When monoclinic ScInN2 in Cm is calculated with HISS, the calculated lowest direct band-gap energy E_dir is 3.246 eV, the Hill shear modulus is 54.08 GPa, the VRH-averaged elastic modulus E is 145.2 GPa, the VRH Poisson's ratio is 0.343, the polycrystalline longitudinal elastic wave velocity v_l is 6.511 km/s and the transverse acoustic velocity v_T in polycrystalline form is 3.185 km/s.